HSE06 + SOC predicts that the AlxGa1−xSb (x = 0.5)/InxAl1−xAs (x = 0.5) heterojunction on In0.9375Al0.0625As(001) has an electron barrier from the first layer into the second of -0.674 eV, a hole barrier from the first layer into the second of 0.590 eV, a calculated first layer's gap of 1.17 eV and a calculated second layer's gap of 1.08 eV.
HSE06 + SOC predicts that the InP/In0.5Ga0.5As0.8125P0.0625Sb0.125 heterojunction on InP(001) has an electron barrier from the first layer into the second of -0.305 eV, a hole barrier from the first layer into the second of -0.585 eV, a calculated first layer's gap of 1.38 eV and a calculated second layer's gap of 0.494 eV.
HSE06 + SOC gives the ZnS0.25Se0.5625Te0.1875/Zn0.5Cd0.5S0.9375Te0.0625 heterojunction on ZnSe(110) an electron barrier from the first layer into the second of -0.380 eV, a hole barrier from the first layer into the second of 0.510 eV, a calculated first layer's gap of 2.08 eV and a calculated second layer's gap of 2.21 eV.
a dielectric-dependent hybrid + SOC gives the β-Al0.25In0.5Ga1.25O3/β-(InxGa1−x)2O3 (x = 0.125) heterojunction on β-In0.25Ga1.75O3(001) an electron barrier from the first layer into the second of -0.0272 eV, a calculated first layer's gap of 4.63 eV and a calculated second layer's gap of 4.74 eV.
HSE06 + SOC gives the InxGa1−xSb (x = 0.3125)/InxAl1−xAs (x = 0.9375) heterojunction on GaSb(001) an electron barrier from the first layer into the second of -0.715 eV, a hole barrier from the first layer into the second of 0.722 eV, a calculated first layer's gap of 0.351 eV and a calculated second layer's gap of 0.359 eV.
HSE06 + SOC predicts that the GaN/In0.1875Al0.3125Ga0.5N heterojunction on GaN(0001) has an electron barrier from the first layer into the second of -0.127 eV, a calculated first layer's gap of 3.22 eV and a calculated second layer's gap of 3.08 eV.
HSE06 + SOC predicts that Si0.34375Ge0.65625/Ge on Ge(001) has an electron barrier from the first layer into the second of 0.179 eV, a hole barrier from the first layer into the second of -0.201 eV, a calculated first layer's gap of 0.737 eV and a calculated second layer's gap of 0.716 eV.
HSE06 + SOC predicts that the InxGa1−xAs (x = 0.25)/GaAs heterojunction on In0.25Ga0.75As(110) has an electron barrier from the first layer into the second of 0.0951 eV, a hole barrier from the first layer into the second of -0.0273 eV, a calculated first layer's gap of 0.880 eV and a calculated second layer's gap of 0.948 eV.